Computed values

| crystal | system | method | remark | result |
|---|---|---|---|---|
| amorphous In-Ga mixed oxide with a molar In-to-Ga ratio of 3:1 | O atom (bonded to 3 In and 1 Ga; 2.76 Å from the defect) at an O vacancy (charge 0; the missing O was bonded to 2 In and 2 Ga; nearest metals Ga at 1.5 Å, Ga at 1.7 Å, In at 2.5 Å, In at 2.7 Å and In at 3.6 Å) | DFT-r2SCAN | such values missed their lab check; a learned potential made the glass | quadrupole coupling C_Q of ¹⁷O 1.55 MHz; field-gradient asymmetry η 0.86 |
| amorphous In-Ga-Zn oxide (In:Ga:Zn = 4:1:1) | O atom (bonded to 2 In and 1 Ga; 2.90 Å from the defect) at interstitial H (charge -1; as a hydroxyl; nearest metals Ga at 2.5 Å, Ga at 2.5 Å, In at 2.6 Å, In at 2.7 Å and In at 2.8 Å) | HSE06 on r2SCAN geometries | such values missed their lab check; a learned potential made the glass; the structure isn't a minimum in HSE06; metals trap two of the electrons, and in HSE06 such forms are almost never as stable as charge +1 | quadrupole coupling C_Q of ¹⁷O 4.74 MHz |
| amorphous Ga-Zn mixed oxide with a molar Ga-to-Zn ratio of 1:2 | O atom (bonded to 4 Zn; 2.82 Å from the defect) at an O vacancy holding two H (charge +2; as one H on metal and a hydroxyl; the missing O was bonded to 1 Ga and 3 Zn; nearest metals Ga at 1.7 Å, Zn at 2.1 Å, Zn at 2.3 Å, Zn at 2.9 Å and Ga at 3.4 Å) | LAK on r2SCAN geometries | such values missed their lab check; a learned potential made the glass; the sign means little, as η is near 1 | quadrupole coupling C_Q of ¹⁷O -1.13 MHz |
| amorphous InGaZnO4 (cooled at 3 K/ps) | O atom (bonded to 3 In and 1 Ga at 1.96 to 2.26 Å), defect-free, quenched sample 6 | DFT-r2SCAN | such values missed their lab check; a learned potential made the glass | quadrupole coupling C_Q of ¹⁷O 3.54 MHz; field-gradient asymmetry η 0.37 |
| non-crystalline In–Ga–Zn oxide with [In]:[Ga]:[Zn] = 2:1:3 | O atom (bonded to 2 Ga and 2 Zn; 3.49 Å from the defect) at interstitial H (charge -1; as a hydroxyl; nearest metals Zn at 2.5 Å, Zn at 2.6 Å, Zn at 2.6 Å, Ga at 2.7 Å and In at 2.7 Å) | DFT-r2SCAN | such values missed their lab check; a learned potential made the glass; it may ionize in a larger cell; metals trap two of the electrons, and in HSE06 such forms are almost never as stable as charge +1 | quadrupole coupling C_Q of ¹⁷O -1.23 MHz; field-gradient asymmetry η 0.70 |
| a-Ga2O3 | O atom (bonded to 3 Ga; 2.36 Å from the defect) at an O vacancy with one H 2.6 Å away (charge -1; as H on metal; the missing O was bonded to 4 Ga; the metals nearest to the vacant site are Ga at 1.5 Å, Ga at 1.8 Å, Ga at 2.3 Å, Ga at 2.3 Å and Ga at 3.3 Å) | HSE06 on r2SCAN geometries | such values missed their lab check; a learned potential made the glass; metals trap two of the electrons | quadrupole coupling C_Q of ¹⁷O 4.50 MHz |
| amorphous Ga-Zn oxide (Ga:Zn = 1:1) | O atom (bonded to 2 Ga and 1 Zn; 3.44 Å from the defect) at interstitial H (charge +1; as a hydroxyl; nearest metals Zn at 2.4 Å, Zn at 2.4 Å, Zn at 2.4 Å, Zn at 2.7 Å and Ga at 2.7 Å) | HSE06 on r2SCAN geometries | such values missed their lab check; a learned potential made the glass | quadrupole coupling C_Q of ¹⁷O 5.88 MHz |
| amorphous In-Ga-Zn oxide (In:Ga:Zn = 3:1:1) | O atom (bonded to 3 In and 1 Ga; 3.76 Å from the defect) at an O vacancy holding two H (charge 0; as two H on metals; the missing O was bonded to 4 In; nearest metals In at 2.1 Å, In at 2.2 Å, In at 2.4 Å, In at 2.6 Å and In at 3.8 Å) | DFT-r2SCAN | such values missed their lab check; a learned potential made the glass; the structure isn't a minimum in HSE06 | quadrupole coupling C_Q of ¹⁷O -1.52 MHz; field-gradient asymmetry η 0.82 |
| amorphous In-Ga oxide (In:Ga = 1:1) | O atom (bonded to 3 In and 1 Ga at 1.84 to 2.32 Å), defect-free, quenched sample 7 | HSE06 on r2SCAN geometries | such values missed their lab check; a learned potential made the glass | quadrupole coupling C_Q of ¹⁷O -2.09 MHz |
| amorphous Ga-Zn mixed oxide with a molar Ga-to-Zn ratio of 1:5 | O atom (bonded to 4 Zn; 2.91 Å from the defect) at an O vacancy holding two H (charge +2; as one H on metal and a hydroxyl; the missing O was bonded to 4 Zn; nearest metals Zn at 1.9 Å, Zn at 2.0 Å, Zn at 2.4 Å, Zn at 2.7 Å and Zn at 3.5 Å) | LAK on r2SCAN geometries | such values missed their lab check; a learned potential made the glass; the sign means little, as η is near 1 | quadrupole coupling C_Q of ¹⁷O -2.33 MHz |
| amorphous In-Zn mixed oxide with a molar In-to-Zn ratio of 5:1 | O atom (bonded to 4 In; 3.95 Å from the defect) at an O vacancy (charge +2; the missing O was bonded to 4 In; nearest metals In at 2.4 Å, In at 2.4 Å, In at 2.6 Å, In at 2.7 Å and In at 3.6 Å) | HSE06 on r2SCAN geometries | such values missed their lab check; a learned potential made the glass | quadrupole coupling C_Q of ¹⁷O 2.69 MHz |
| amorphous In2O3 | O atom (bonded to 3 In; 3.61 Å from the defect) at an O vacancy holding one H (charge +1; as H on metal; the missing O was bonded to 4 In; nearest metals In at 2.0 Å, In at 2.1 Å, In at 2.2 Å, In at 2.9 Å and In at 3.5 Å) | HSE06 on r2SCAN geometries | such values missed their lab check; a learned potential made the glass | quadrupole coupling C_Q of ¹⁷O 5.73 MHz |
| amorphous In-Ga mixed oxide with a molar In-to-Ga ratio of 1:2 | O atom (bonded to 4 In; 3.70 Å from the defect) at an O vacancy (charge 0; the missing O was bonded to 2 In and 1 Ga; nearest metals Ga at 1.5 Å, In at 1.8 Å, In at 2.3 Å, Ga at 3.4 Å and Ga at 3.4 Å) | DFT-r2SCAN | such values missed their lab check; a learned potential made the glass | quadrupole coupling C_Q of ¹⁷O 4.61 MHz; field-gradient asymmetry η 0.32 |
| amorphous In-Ga mixed oxide with a molar In-to-Ga ratio of 2:1 | O atom (bonded to 4 In; 3.78 Å from the defect) at interstitial H (charge -1; as a hydroxyl; nearest metals In at 2.5 Å, Ga at 2.7 Å, In at 2.8 Å, In at 2.8 Å and Ga at 2.9 Å) | DFT-r2SCAN | such values missed their lab check; a learned potential made the glass; it may ionize in a larger cell; metals trap two of the electrons, and in HSE06 such forms are almost never as stable as charge +1; includes a lasting rearrangement of the glass | quadrupole coupling C_Q of ¹⁷O -2.42 MHz; field-gradient asymmetry η 0.43 |
| non-crystalline In–Ga–Zn oxide with [In]:[Ga]:[Zn] = 5:1:6 | O atom (bonded to 1 In, 1 Ga and 2 Zn at 1.92 to 2.15 Å), melt-quench model no. 6, without defects | DFT-r2SCAN | such values missed their lab check; a learned potential made the glass | quadrupole coupling C_Q of ¹⁷O -2.14 MHz; field-gradient asymmetry η 0.80 |
| amorphous Ga-Zn mixed oxide with a molar Ga-to-Zn ratio of 5:1 | O atom (bonded to 2 Ga and 1 Zn at 1.81 to 2.27 Å), melt-quench model no. 6, without defects | DFT-r2SCAN | such values missed their lab check; a learned potential made the glass; the sign means little, as η is near 1 | quadrupole coupling C_Q of ¹⁷O -3.71 MHz; field-gradient asymmetry η 0.90 |
| amorphous In-Ga-Zn oxide (In:Ga:Zn = 2:1:2) | O atom (bonded to 2 In, 1 Ga and 1 Zn; 3.22 Å from the defect) at an O vacancy (charge +2; the missing O was bonded to 1 In, 1 Ga and 2 Zn; nearest metals Ga at 2.1 Å, Zn at 2.4 Å, In at 2.6 Å, Zn at 2.8 Å and In at 3.1 Å) | LAK on r2SCAN geometries | such values missed their lab check; a learned potential made the glass; includes a lasting rearrangement of the glass; the sign means little, as η is near 1 | quadrupole coupling C_Q of ¹⁷O -1.49 MHz |
| amorphous In-Zn mixed oxide with a molar In-to-Zn ratio of 1:5 | O atom (of a hydroxyl; neighbours Zn at 1.96 Å (which has 3 O), Zn at 2.02 Å (4 O), Zn at 2.04 Å (4 O); H at 1.026 Å; 1.03 Å from the defect) at an O vacancy holding two H (charge +2; as one H on metal and a hydroxyl; the missing O was bonded to 4 Zn; nearest metals Zn at 1.7 Å, Zn at 2.0 Å, Zn at 2.2 Å, Zn at 2.6 Å and In at 3.1 Å) | LAK on r2SCAN geometries | such values missed their lab check; a learned potential made the glass; includes a lasting rearrangement of the glass | quadrupole coupling C_Q of ¹⁷O 3.47 MHz; field-gradient asymmetry η 0.85 |
| amorphous In-Zn oxide (In:Zn = 1:2) | O atom (bonded to 2 In and 2 Zn; 3.29 Å from the defect) at an O vacancy (charge 0; the missing O was bonded to 2 In and 2 Zn; nearest metals In at 1.7 Å, Zn at 2.1 Å, Zn at 2.4 Å, In at 2.6 Å and Zn at 3.2 Å) | HSE06 on r2SCAN geometries | such values missed their lab check; a learned potential made the glass; it may ionize in a larger cell | quadrupole coupling C_Q of ¹⁷O 2.09 MHz |
| amorphous In-Ga-Zn oxide (In:Ga:Zn = 3:2:1) | O atom (bonded to 3 In; 2.06 Å from the defect) at interstitial H (charge -1; as a hydroxyl; nearest metals Ga at 2.3 Å, Ga at 2.6 Å, Zn at 2.6 Å, Ga at 2.7 Å and In at 2.9 Å) | DFT-r2SCAN | such values missed their lab check; a learned potential made the glass; it may ionize in a larger cell; metals trap two of the electrons, and in HSE06 such forms are almost never as stable as charge +1 | quadrupole coupling C_Q of ¹⁷O 4.47 MHz; field-gradient asymmetry η 0.52 |
| non-crystalline In–Ga–Zn oxide with [In]:[Ga]:[Zn] = 1:1:2 | O atom (bonded to 1 In, 1 Ga and 1 Zn; 3.42 Å from the defect) at an O vacancy holding one H (charge +1; as H on metal; the missing O was bonded to 1 Ga and 2 Zn; nearest metals Ga at 1.9 Å, Zn at 1.9 Å, Zn at 2.5 Å, Ga at 3.3 Å and Zn at 3.4 Å) | LAK on r2SCAN geometries | such values missed their lab check; a learned potential made the glass; the sign means little, as η is near 1 | quadrupole coupling C_Q of ¹⁷O 4.50 MHz |
| non-crystalline In–Ga–Zn oxide with [In]:[Ga]:[Zn] = 2:3:1 | O atom (bonded to 1 In, 1 Ga and 1 Zn; 3.01 Å from the defect) at an O vacancy with one H 2.5 Å away (charge -1; as H on metal; the missing O was bonded to 2 In, 1 Ga and 1 Zn; the metals nearest to the vacant site are In at 1.6 Å, Ga at 1.7 Å, Zn at 2.3 Å, In at 2.6 Å and In at 3.5 Å) | DFT-r2SCAN | such values missed their lab check; a learned potential made the glass; metals trap two of the electrons, and in HSE06 such forms are almost never as stable as charge +1 | quadrupole coupling C_Q of ¹⁷O 5.37 MHz; field-gradient asymmetry η 0.42 |
| non-crystalline In–Ga–Zn oxide with [In]:[Ga]:[Zn] = 1:4:1 | O atom (bonded to 3 Ga; 3.19 Å from the defect) at an O vacancy holding two H (charge 0; as two H on metals; the missing O was bonded to 3 Ga and 1 Zn; nearest metals Ga at 1.7 Å, Ga at 2.0 Å, Ga at 2.4 Å, Zn at 2.7 Å and Ga at 3.5 Å) | HSE06 on r2SCAN geometries | such values missed their lab check; a learned potential made the glass | quadrupole coupling C_Q of ¹⁷O 6.14 MHz |
| amorphous In-Zn mixed oxide with a molar In-to-Zn ratio of 2:1 | O atom (neighbours Zn at 2.05 Å (which has 4 O), In at 2.09 Å (5 O), In at 2.22 Å (6 O), In at 2.22 Å (6 O); 3.5 Å from the defect) at an O vacancy holding one H (charge -1; as H on metal; the missing O was bonded to 2 In and 1 Zn; nearest metals In at 1.4 Å, In at 2.0 Å, Zn at 3.1 Å, Zn at 3.2 Å and In at 3.7 Å) | HSE06 on r2SCAN geometries | such values missed their lab check; a learned potential made the glass; metals trap two of the electrons, and in HSE06 such forms are almost never as stable as charge +1; includes a lasting rearrangement of the glass | quadrupole coupling C_Q of ¹⁷O -2.44 MHz; field-gradient asymmetry η 0.63 |
| amorphous In-Ga oxide (In:Ga = 1:5) | O atom (bonded to 1 In and 3 Ga; to 1 In and 2 Ga without the defect; 2.70 Å from the defect) at an O vacancy with two H 3.9 and 4.1 Å away (charge 0; as two H on metals; the missing O was bonded to 3 Ga; the metals nearest to the vacant site are Ga at 2.1 Å, Ga at 2.1 Å, Ga at 2.8 Å, Ga at 2.9 Å and Ga at 2.9 Å) | HSE06 on r2SCAN geometries | such values missed their lab check; a learned potential made the glass; includes a lasting rearrangement of the glass | quadrupole coupling C_Q of ¹⁷O 2.23 MHz |
| non-crystalline In–Ga–Zn oxide with [In]:[Ga]:[Zn] = 1:2:1 | O atom (bonded to 2 Ga and 1 Zn; 3.35 Å from the defect) at an O vacancy (charge +2; the missing O was bonded to 1 In, 2 Ga and 1 Zn; nearest metals In at 2.2 Å, Ga at 2.3 Å, Ga at 2.3 Å, Zn at 2.4 Å and Ga at 3.2 Å) | LAK on r2SCAN geometries | such values missed their lab check; a learned potential made the glass; includes a lasting rearrangement of the glass | quadrupole coupling C_Q of ¹⁷O 4.47 MHz |
| non-crystalline In–Ga–Zn oxide with [In]:[Ga]:[Zn] = 3:1:2 | O atom (bonded to 3 In and 1 Zn; 2.82 Å from the defect) at an O vacancy holding one H (charge +1; as H on metal; the missing O was bonded to 3 In and 1 Ga; nearest metals Ga at 1.9 Å, In at 2.2 Å, In at 2.3 Å, In at 2.7 Å and Zn at 3.0 Å) | DFT-r2SCAN | such values missed their lab check; a learned potential made the glass | quadrupole coupling C_Q of ¹⁷O -2.34 MHz; field-gradient asymmetry η 0.73 |